Calculated properties

r²SCAN run on YAl2Sn intermetallic in P4/mmm, no. 123 finished: 4d orbital population per Y atom (occupied states) = 2.5, mean energy of the filled yttrium 4d states measured from the Fermi level = -2.77 eV, 3p orbital population per Al atom (occupied states) = 1.9, mean energy of the filled aluminum 3p states measured from the Fermi level = -3.52 eV, 5s orbital population per Sn atom (occupied states) = 1.3, mean energy of the filled tin 5s states measured from the Fermi level = -7.78 eV
r²SCAN run on TaPd2Pt intermetallic in I-4m2, no. 119 finished: 5d orbital population per Ta atom (occupied states) = 3.7, mean energy of the filled tantalum 5d states measured from the Fermi level = -3.44 eV, 4d orbital population per Pd atom (occupied states) = 9.2, mean energy of the filled palladium 4d states measured from the Fermi level = -3.64 eV, 5d orbital population per Pt atom (occupied states) = 8.9, mean energy of the filled platinum 5d states measured from the Fermi level = -3.90 eV
r2SCAN+rVV10 run on C7H8ClN3O4 in Cc finished: 2p orbital population per C atom (occupied states) = 2.5, VBM-referenced center of mass of the occupied C 2p partial DOS = -5.53 eV, 1s orbital population per H atom (occupied states) = 0.6, VBM-referenced center of mass of the occupied H 1s partial DOS = -6.58 eV, 2p orbital population per O atom (occupied states) = 4.5, VBM-referenced center of mass of the occupied O 2p partial DOS = -3.77 eV
r²SCAN run on calcium peroxide in Cmcm, no. 63 finished: 2p orbital population per O atom (occupied states) = 4.7, VBM-referenced center of mass of the occupied O 2p partial DOS = -3.27 eV
r²SCAN run on Ba3Sr3AgIn2 intermetallic in P-62m, no. 189 finished: 5p orbital population per In atom (occupied states) = 3.3, mean energy of the filled indium 5p states measured from the Fermi level = -0.86 eV
r²SCAN run on D019 trinickel aluminide finished: 3d orbital population per Ni atom (occupied states) = 8.9, mean energy of the filled nickel 3d states measured from the Fermi level = -1.99 eV, 3p orbital population per Al atom (occupied states) = 2.5, mean energy of the filled aluminum 3p states measured from the Fermi level = -4.12 eV
r²SCAN run on La9Rh4Ir2 in P-3c1 finished: 5d orbital population per Ir atom (occupied states) = 8.0, mean energy of the filled iridium 5d states measured from the Fermi level = -2.71 eV
r²SCAN run on Tm3Pt2Ga9 intermetallic in Immm, no. 71 finished: 4p orbital population per Ga atom (occupied states) = 2.2, mean energy of the filled gallium 4p states measured from the Fermi level = -3.85 eV
r2SCAN+rVV10 run on CsBaBiCl6 in P-31c finished: 5p orbital population per Cs atom (occupied states) = 6.0, VBM-referenced center of mass of the occupied Cs 5p partial DOS = -6.08 eV, 5p orbital population per Ba atom (occupied states) = 6.0, VBM-referenced center of mass of the occupied Ba 5p partial DOS = -10.80 eV, 6s orbital population per Bi atom (occupied states) = 2.0, VBM-referenced center of mass of the occupied Bi 6s partial DOS = -8.53 eV
r²SCAN run on lead cadmium hafnium oxide (PbCd2HfO6) in R3, no. 146 finished: 5d orbital population per Hf atom (occupied states) = 1.7, VBM-referenced center of mass of the occupied Hf 5d partial DOS = -2.92 eV, 2p orbital population per O atom (occupied states) = 5.1, VBM-referenced center of mass of the occupied O 2p partial DOS = -1.86 eV
r2SCAN+rVV10 run on rubidium neodymium dysprosium sulfide (Rb3NdDy2S6) in C2/m, no. 12 finished: 4p orbital population per Rb atom (occupied states) = 6.0, VBM-referenced center of mass of the occupied Rb 4p partial DOS = -10.07 eV, 5d orbital population per Nd atom (occupied states) = 1.8, 5d orbital population per Dy atom (occupied states) = 1.8, 3p orbital population per S atom (occupied states) = 4.9, VBM-referenced center of mass of the occupied S 3p partial DOS = -1.35 eV
r²SCAN run on La2RhGa7 intermetallic in P-4m2, no. 115 finished: 4s orbital population per Ga atom (occupied states) = 1.0, mean energy of the filled gallium 4s states measured from the Fermi level = -6.98 eV, 4p orbital population per Ga atom (occupied states) = 2.1, mean energy of the filled gallium 4p states measured from the Fermi level = -3.52 eV